At the PET-OMAD-S (machine-learned potential) level, Hf3MoC4 in Pm-3m, #221 shows a shear modulus (Hill average) of 160.5 GPa, a Young's modulus (Hill average) of 395.7 GPa, an elastic constant C11 of 540.5 GPa, an elastic constant C12 of 100.4 GPa, an elastic constant C44 of 129.6 GPa and a Poisson's ratio (Hill average) of 0.233.

According to SG4, Cd3Hg2SeTe4 in I-4m2, #119 has a shear modulus (Hill average) of 13.07 GPa, a Young's modulus (Hill average) of 35.56 GPa, an elastic constant C11 of 65.41 GPa, an elastic constant C12 of 26.32 GPa, an elastic constant C13 of 37.14 GPa and an elastic constant C33 of 51.42 GPa.

According to SevenNet-0 (machine-learned potential), TaNb2Ru3Ni3Cu3 in P-1, #2 (remark: doubtful: it relaxed to a cell whose proportions differ from the given one's by over 8%) has a shear modulus (Hill average) of 26.19 GPa, a Young's modulus (Hill average) of 75.01 GPa, a highest zone-centre vibration of the computed cell of 211.0 cm⁻¹, an energy of mixing from NbRuNiCu and TaRuNiCu in the Pmmm structure of -1.116 meV/atom, a Poisson's ratio (Hill average) of 0.432 and a longitudinal speed of sound in a polycrystal of 4.603 km/s.

According to PET-OMAD-S (machine-learned potential), MgYAu2Hg2 in P-3m1 has a shear modulus (Hill average) of 21.85 GPa, a Young's modulus (Hill average) of 60.38 GPa, an elastic constant C11 of 149.9 GPa, an elastic constant C12 of 113.5 GPa, an elastic constant C13 of 42.12 GPa and an elastic constant C33 of 109.0 GPa.

At the PET-MAD-S 1.6 (machine-learned potential) level, Sr2PdCuN in P4/mmm, #123 shows a shear modulus (Hill average) of 38.27 GPa, a Young's modulus (Hill average) of 96.66 GPa, an elastic constant C11 of 123.3 GPa, an elastic constant C12 of 32.17 GPa, an elastic constant C13 of 29.03 GPa and an elastic constant C33 of 195.2 GPa.

According to PET-OMat-S (machine-learned potential), TaPd6In in P4/mmm, #123 has a shear modulus (Hill average) of 74.09 GPa, a Young's modulus (Hill average) of 193.6 GPa, an elastic constant C11 of 248.6 GPa, an elastic constant C12 of 127.3 GPa, an elastic constant C13 of 129.7 GPa and an elastic constant C33 of 231.1 GPa.

According to HSE06, TiAg2 in P4/nmm, #129 has a shear modulus (Hill average) of 41.08 GPa, a Young's modulus (Hill average) of 108.2 GPa, an elastic constant C11 of 201.4 GPa, an elastic constant C12 of 29.65 GPa, an elastic constant C13 of 75.27 GPa and an elastic constant C33 of 127.2 GPa.

According to PET-OMAD-S (machine-learned potential), rock-salt SnSb in Fm-3m, #225 has a shear modulus (Hill average) of 27.15 GPa, a Young's modulus (Hill average) of 69.89 GPa, an elastic constant C11 of 126.8 GPa, an elastic constant C12 of 18.68 GPa, an elastic constant C44 of 16.45 GPa and a Poisson's ratio (Hill average) of 0.287.

According to SevenNet-l3i5 (machine-learned potential), CaAg2Zn2 in I4/mmm, #139 has a shear modulus (Hill average) of 10.28 GPa, a Young's modulus (Hill average) of 29.19 GPa, an elastic constant C11 of 62.73 GPa, an elastic constant C12 of 58.73 GPa, an elastic constant C13 of 56.59 GPa and an elastic constant C33 of 87.37 GPa.

According to PET-OMat-S (machine-learned potential), TiPdP in P-62m, #189 has a shear modulus (Hill average) of 58.99 GPa, a Young's modulus (Hill average) of 157.3 GPa, an elastic constant C11 of 231.8 GPa, an elastic constant C12 of 123.1 GPa, an elastic constant C13 of 131.7 GPa and an elastic constant C33 of 187.9 GPa.

According to PET-OMAD-S (machine-learned potential), Zr2InAl in P4/mmm, #123 has a shear modulus (Hill average) of 55.44 GPa, a Young's modulus (Hill average) of 141.1 GPa, an elastic constant C11 of 164.9 GPa, an elastic constant C12 of 69.96 GPa, an elastic constant C13 of 75.38 GPa and an elastic constant C33 of 159.7 GPa.

At the MACE-MPA-0 (machine-learned potential) level, Co3Pt6Ni2Pd in P-1, #2 shows a shear modulus (Hill average) of 89.77 GPa, a Young's modulus (Hill average) of 237.9 GPa, a highest zone-centre vibration of the computed cell of 227.0 cm⁻¹, a Poisson's ratio (Hill average) of 0.325, a longitudinal speed of sound in a polycrystal of 4.725 km/s and a transverse speed of sound in a polycrystal of 2.407 km/s.

According to PET-MAD-S 1.6+D3(BJ) (machine-learned potential), HfSnS2Se2 in P-3m1, #164 has a shear modulus (Hill average) of 25.36 GPa, a Young's modulus (Hill average) of 63.10 GPa, an elastic constant C11 of 123.3 GPa, an elastic constant C12 of 34.25 GPa, an elastic constant C13 of 10.81 GPa and an elastic constant C33 of 52.35 GPa.

At the PET-OMat-S (machine-learned potential) level, Mg2AgZn3 in R-3m, #166 shows a shear modulus (Hill average) of 35.28 GPa, a Young's modulus (Hill average) of 90.20 GPa, an elastic constant C11 of 114.6 GPa, an elastic constant C12 of 41.04 GPa, an elastic constant C13 of 44.45 GPa and an elastic constant C33 of 121.9 GPa.

According to MACE-MPA-0 (machine-learned potential), LaCo2Si in R-3m, #166 has a shear modulus (Hill average) of 34.91 GPa, a Young's modulus (Hill average) of 91.74 GPa, an elastic constant C11 of 170.9 GPa, an elastic constant C12 of 50.62 GPa, an elastic constant C13 of 46.45 GPa and an elastic constant C33 of 121.5 GPa.

At the PET-OMat-S (machine-learned potential) level, Nb2Mo4RhPt in Pmmm, #47 shows a shear modulus (Hill average) of 76.73 GPa, a Young's modulus (Hill average) of 207.1 GPa, a Poisson's ratio (Hill average) of 0.349, a longitudinal speed of sound in a polycrystal of 5.449 km/s, a transverse speed of sound in a polycrystal of 2.623 km/s and an elastic Debye temperature of 347.4 K.